We ran DFT-r2SCAN on AlB$_{4}$N$_{5}$ (Imm2, #44) ((001) plane strained biaxially by +2%) and found that its a-axis lattice constant is 2.710 angstrom, its b lattice parameter is 13.67 angstrom, its unit-cell edge length c is 3.722 angstrom, its crystal density is 3.378 g/cm3, its ⟨d$_{NN}$⟩ is 1.604 angstrom and its minimum first-shell distance around B is 1.551 angstrom.

When Al2Ga3N3O3 (Pmm2) is calculated with MS0, the average volume per atom is 11.9 Å^3/atom.

We ran DFT-PBEsol on CuNi$_{7}$ (Fm$\bar{3}$m, #225) (at the lattice parameters of Pd$_{7}$Cu) and found that its magnetic moment per atom is 0.59 μ_B/atom.

When Nb3AlC2N2 (P3m1) is calculated with AM05, the calculated band gap E$_{g}$ is 0.00 eV.

When V2STe3 (P-3m1) is calculated with r²SCAN+rVV10, the lowest zone-center optical phonon frequency (negative if imaginary) is 11.49 cm⁻¹.

We ran rev-vdW-DF2 on Zn$_{2}$Al$_{2}$Ba (I4/mmm, #139) and found that its formation energy from the elements is -0.30 eV/atom.

When CuAgPS$_{4}$ (I$\bar{4}$, #82) is calculated with DFT-r2SCAN, the average volume per atom is 21.6 Å^3/atom.

When Mo$_{3}$S$_{4}$SeTe (Cm, #8) is calculated with HSE06+D3(BJ) (remark: doubtful: it includes the strain energy of another functional's geometry), the formation energy from the elements is -0.87 eV/atom.

When ScRhZn4 (F-43m) (+2.4% uniaxial strain along [001]) is calculated with DFT-r2SCAN, the average volume per atom is 14.5 Å^3/atom.

We ran PET-OMAD-S+D3(BJ) (machine-learned potential) on Al$_{2}$GaLu$_{2}$N$_{5}$ (I$\bar{4}$m2, #119) (remark: without LO-TO splitting) and found that its highest-frequency Γ mode without LO–TO splitting is 714 cm⁻¹.

When AgPtMg$_{6}$ (I4/mmm, #139) is calculated with DFT-r2SCAN, the calculated band gap E$_{g}$ is 0.00 eV.

When W$_{2}$SrSi$_{2}$C (P4/mmm, #123) is calculated with DFT-PBEsol, the lowest zone-center optical phonon frequency (negative if imaginary) is 129.8 cm⁻¹, the phonon contribution to the basal-plane electrical resistivity at room temperature is 31.35 μΩ-cm, the phonon contribution to the c-axis resistivity at room temperature is 115.6 μΩ-cm, the electron-phonon coupling parameter is 0.548 and the electron mean free path λ (300 K) is 4.540 nm.

We ran DFT-HSE06 on NiCdC$_{2}$O$_{6}$ (R$\bar{3}$, #148) ((0001) plane strained biaxially by +1%) and found that its relative change in the (0001) interplanar spacing is -1.163 %.

We ran DFT-PBEsol on NbCuZn (Cmcm) (on the lattice of NbIrZn) and found that its average DOS within approximately ±0.2 eV of the Fermi level is 0.772 states/eV per atom, its free-carrier plasma energy averaged over all directions is 3.786 eV and its ⟨ρλ⟩ (orientational average) is 11.59 10⁻¹⁶ Ω m².

We ran SevenNet-l3i5 (machine-learned potential) on Al$_{3}$Cu$_{3}$Pt$_{2}$ (P$\bar{6}$2m, #189) and found that its lowest zone-center optical phonon frequency (negative if imaginary) is 53.35 cm⁻¹.

We ran DD-RSH-CAM on HgBeS$_{2}$ (Cm, #8) and found that its calculated direct gap E$_{g}$,dir is 2.533 eV.

When BaTiWO6 (P312) is calculated with DFT (LDA) (remark: doubtful: it includes the strain energy of another functional's geometry), the formation energy from the elements is -3.11 eV/atom.

When Cd$_{4}$PbSeTe$_{4}$ (I4/mmm, #139) is calculated with DFT-HSE06, the average volume per atom is 28.2 Å^3/atom.

We ran MACE-MPA-0 (machine-learned potential) on Ti$_{3}$W$_{5}$ (Pm, #6) and found that its bulk elastic modulus is 202 GPa.

We ran DFT-PBEsol on SrSi2-type barium silicide (ε_[001] = +1%, uniaxial) and found that its strain energy per atom is 0.479 meV/atom and its σ (uniaxial, tension positive) is 0.614 GPa.

When MoTiN (Imma, #74) is calculated with DFT-HSE06, the average DOS within approximately ±0.2 eV of the Fermi level is 0.451 states/eV per atom, the polycrystalline shear modulus in the Voigt-Reuss-Hill approximation is 104.4 GPa, the aggregate Young's modulus Y (VRH) is 275.6 GPa, the ν$_{VRH}$ is 0.320, the v$_{L}$ (polycrystal) is 7.280 km s⁻¹ and the polycrystalline transverse sound velocity is 3.749 km s⁻¹.

We ran BEEF-vdW on ordered Mg$_{0.25}$Cd$_{0.25}$Zn$_{0.5}$ (Cmmm, #65) (remark: doubtful) and found that its average Fermi velocity is 11.13 10⁵ m/s.

When InGa4P3As2 (R3m) is calculated with MS2 (remark: doubtful: it includes the strain energy of another functional's geometry), the formation energy from the elements is -0.34 eV/atom.

We ran DFT (LDA) on TaNa$_{2}$CsS$_{4}$ (I$\bar{4}$2m, #121) (remark: doubtful) and found that its hole conductivity effective mass (directional harmonic mean) is 1.678 m₀.

We ran PET-OMat-S (machine-learned potential) on HfPt2Ag (I4/mmm) and found that its lowest zone-center optical phonon frequency (negative if imaginary) is 108.1 cm⁻¹.

When AlYSe$_{3}$ (P3m1, #156) is calculated with rev-vdW-DF2, the calculated band gap E$_{g}$ is 0.96 eV.

We ran PET-OMat-S (machine-learned potential) on K3AuC4N4 (R3c) and found that its bulk elastic modulus is 19 GPa.

We ran PET-OMat-S+D3(BJ) (machine-learned potential) on coesite (silicon dioxide) ((010) plane strained biaxially by +1%) and found that its strain energy per atom is 1.794 meV/atom and its average in-plane stress (σ$_{xx}$ + σ$_{yy}$)/2 (tensile > 0) is 2.417 GPa.

We ran MACE-MPA-0 (machine-learned potential) on ordered Al$_{1.5}$Ga$_{0.5}$SSe$_{2}$ (Cm, #8) and found that its polycrystalline transverse sound velocity is 1.720 km s⁻¹ and its Debye temperature from elastic constants is 189.2 K.

We ran DFT-PBEsol on Ti2RhPtPb2 (P-6m2) (on the lattice of Ti2RhPtAl2) and found that its lowest zone-center optical phonon frequency (negative if imaginary) is 62.52 cm⁻¹.

We ran DFT-PBEsol on PbSnSi$_{2}$O$_{8}$ (Cmmm, #65) and found that its lowest zone-center optical phonon frequency (negative if imaginary) is 82.20 cm⁻¹.

We ran SevenNet-0 (machine-learned potential) on HgCuNaSiSSe$_{3}$ (P1, #1) (remark: without LO-TO splitting) and found that its highest-frequency Γ mode without LO–TO splitting is 497 cm⁻¹.